Simulation summary

Compound & Space group & Case & Theory & Remark & Result \\
\hline
C$_{12}$H$_{10}$N$_2$O$_4$SZn & C2/c & (011) facet, terminated by H (out of CH$_3$), with N (out of HNO), CH (out of C$_2$H), C (out of C$_2$H), H, HO (out of HNO), CH$_2$ (out of CH$_3$) and H beneath, from the bulk band edges & HSE & - & CBM depth below vacuum 3.76 eV \\
Ca3Al2N4 & C2/c & N vacancy, site 8f at 0.16 0.07 0.58 & r2SCAN with HSE06 band edges & further charges may be stable & ZPL energy for electron capture by the +2 charge state 2.60 eV; relaxation energy for electron capture in charge state +2 0.79 eV; mean phonon energy of the q → q − 1 electron-capture transition with q = +2 55 meV; Huang–Rhys factor (lower bound) for electron capture in the +2 charge state 14.4; classical electron capture barrier for charge state +2 1.05 eV; vertical emission energy for radiative electron capture by the +2 state 1.81 eV \\
CuInS$_2$ (copper indium sulfide) & Pna2$_1$ & (100) facet, CuInS-terminated, with S beneath & r²SCAN & - & energy of occupied surface states above the valence band maximum 0.14 eV; mean of the two principal surface stresses (tension positive) -0.1 N/m \\
Ba$_4$Zr$_3$TiO$_{12}$ (barium zirconium titanium oxide) & I4mm & migration of the Ba interstitial, ion charge: 2, path: the easiest & r2SCAN on a learned potential's paths & - & migration energy ΔE$_m$ 0.11 eV \\
ZrSi$_2$O$_6$ & C2/c & Co$_{Zr}$ & r2SCAN with HSE06 band edges & further charges may be stable & zero-phonon energy for hole capture at a centre of charge -2 3.93 eV; lattice relaxation energy for hole capture by the -2 charge state 0.91 eV; average phonon energy ⟨ħω⟩ for hole trapping at a defect of charge -2 92 meV; Huang–Rhys factor S (lower bound, hole capture, q = -2) 9.9; classical hole capture barrier from the configuration coordinate diagram (initial charge -2) 2.50 eV; peak emission energy E$_{em}$ for hole capture at charge -2 (if radiative) 3.02 eV \\
WRu$_6$Al$_5$ intermetallic & Cmmm & (021) facet, Al-terminated, with Ru, Al, Ru and W beneath & r²SCAN & - & E$_{vac}$ − E$_F$ 4.50 eV \\
In$_2$Cr$_3$F$_8$ (indium chromium fluoride) & P$\bar{1}$ & (121) facet, terminated by 4 F, with InCr beneath & r2SCAN+U+rVV10 & - & E$_{surf}$ 0.27 J m-2 \\
AgInSiSe$_4$ & I$\bar{4}$ & (110) facet, terminated by half a plane of Se, with Se and AgSi beneath, from the bulk band edges & HSE & - & CBM depth below vacuum 4.86 eV \\
Y$_5$Mo$_2$O$_{12}$ (yttrium molybdenum oxide) & C2 & - & r2SCAN+U & - & formation enthalpy -3.35 eV per atom \\
α-PbO$_2$ & - & (001) facet, O-terminated, with Pb beneath & r²SCAN & - & mean of the two principal surface stresses (tension positive) 1.7 N/m \\
SrGeO$_3$ & P$\bar{1}$ & Cl$_{O}$, atomic position 2i: 0.42, 0.1, 0.84 & r2SCAN with HSE06 band edges & - & (1+/1-) defect level above the top of the valence band 3.87 eV; (1+/1-) defect level below the bottom of the conduction band 1.38 eV \\
PdSe$_{2}$O$_{5}$ & C2/c & erbium at the palladium position & HSE & further charges may be stable; 4f levels left out & (1+/0) defect level above the top of the valence band 1.93 eV; (1+/0) defect level below the bottom of the conduction band 0.93 eV \\